First-principles data

ZB Zn<sub>0.67</sub>Mg<sub>0.33</sub>O containing hafnium dopants on 4.17% of cation sites and compensating cation vacancies at a site fraction of 4.17%, unstressed, disorder represented by a single Zn<sub>28</sub>Mg<sub>16</sub>Hf<sub>2</sub>O<sub>48</sub> quasirandom cell | LDA (remark: not checked against measurements) | relative energy (wurtzite phase = 0) 32.9 meV per formula unit
rock salt AlN with Sr on 4.17% of the cation sites and Ge on 4.17% of the cation sites, stress-free, one quasi-random Al44Sr2Ge2N48 cell | PBEsol (remark: the same calculation in r2SCAN+rVV10 missed its lab check) | relative energy (wurtzite phase = 0) 318.7 meV per formula unit
Ca-Hf co-doped h-BN-like Al<sub>0.67</sub>Sc<sub>0.33</sub>N (8.33% Ca, 8.33% Hf of cation sites), constrained to be planar, unstressed, disorder represented by a single Al<sub>24</sub>Sc<sub>16</sub>Hf<sub>4</sub>Ca<sub>4</sub>N<sub>48</sub> quasirandom cell | PBEsol (remark: not checked against measurements) | relative energy (wurtzite phase = 0) 23.7 meV per formula unit
In-Gd co-doped h-BN-like AlN (4.17% In, 4.17% Gd of cation sites), constrained to be planar, unstressed, disorder represented by a single Al<sub>44</sub>In<sub>2</sub>Gd<sub>2</sub>N<sub>48</sub> quasirandom cell | PBEsol (remark: not checked against measurements) | relative energy (wurtzite phase = 0) 210.5 meV per formula unit